Compound	Symmetry	System	Theory	Remark	Result
Hf2MoSiC4	P3m1	P3m1 order with 10% unlike pairs	SOGGA11	doubtful: it includes the strain energy of another functional's geometry	relative energy vs. the P3m1 ordering with 40% heteroatomic pairs 2.459 meV atom⁻¹
CrHfCN	Fdd2, No. 43	-	HSE	doubtful: it includes the strain energy of another functional's geometry	configurational energy (I4̄m2 ordering taken as zero) -13.30 meV atom⁻¹
MnRhGa	Pnma, No. 62	-	GGA-PBEsol	not the ground state	bulk elastic modulus 150 GPa
Zr₃SSe₅	Cm, No. 8	-	HSE06+D3(BJ)	-	theoretical bandgap 1.1 eV
Ge₅Si₄C	Imm2, No. 44	-	GFN1-xTB (tight binding)	-	average volume per atom 21 Å3/atom
LuNi₂Al₃	P6/mmm, No. 191	-	GGA-PBE	-	average volume per atom 16 Å3/atom
B₃AlN₄	Amm2, No. 38	-	r²SCAN	-	bulk elastic modulus 314 GPa
PSeF₃	Pmn2₁, No. 31	pressure: 8 GPa	DD-RSH-CAM	-	theoretical bandgap 6.5 eV
Cd₄Mn₆TeS₃Se₆	Pm, No. 6	antiferromagnetic order between adjacent (010) planes	HSE	-	theoretical lowest direct band-gap energy E_dir 1.690 eV; maximum local spin moment 4.471 μB
Ta2Re2S5Te3	P3m1	-	rev-vdW-DF2	-	DOS within ~0.4 eV of EF 0.706 states/eV per atom
Nb3TiSi2Sn2	P-3m1	P-3m1 order with 20% unlike pairs	GGA-PBEsol	-	formation energy per atom -0.3 eV/atom
Pb₃CdSe₄	I4/mmm, No. 139	I4mm-ordered	HSE	doubtful: it includes the strain energy of another functional's geometry	formation energy per atom -0.6 eV/atom
PtNb₂Se₆	C2/m, No. 12	-	HLE17	-	DOS within ~0.2 eV of EF 0.171 states/eV per atom
SnV₂S₆	C2/m, No. 12	ferromagnetic configuration	r2SCAN+D3(BJ)	-	lattice parameter a 11.79 Å; b-axis length 3.390 Å; lattice constant c 9.891 Å; D_calc 3.874 g/cm3; average nearest-neighbor distance ⟨dNN⟩ 2.383 Å; angle between the a and c axes of the conventional cell 116.4 °
Sn3Te4	R-3m	-	vdW-DF3-opt1	-	theoretical bandgap 0.0 eV
YTiNbIr₂	I4̄m2, No. 119	-	GGA-PBEsol	-	wavenumber of the lowest-lying optical phonon at the Brillouin zone centre (negative if imaginary) 103.8 cm-1